Computed values

[evGW@r2SCAN] monoclinic lithium cadmium telluride (Li2CdTe2) (space group P21/m, no. 11), at 1 GPa: calculated VBM–CBM gap = 2.1 eV
[WC] stannite copper cadmium germanium selenide: volume = 23 Å^3/atom